DFT results

According to PBEsol, AlGa$_4$As$_3$Sb$_2$ (R3m, #160) (+2.4% biaxial strain in (10$\bar{1}$0), no Poisson relaxation) has a ΔE vs. the undeformed cell of 12.12 meV/atom and an average in-plane stress (σ$_{xx}$ + σ$_{yy}$)/2 (tensile > 0) of 3.128 GPa.

According to evGW0@r2SCAN, montroydite (mercury(II) oxide) (+1% biaxial strain parallel to (001)) has a calculated E$_{gap}$ of 2.9 eV. As measured, unstrained HgO (Pnma) has a band gap of 2.2 eV.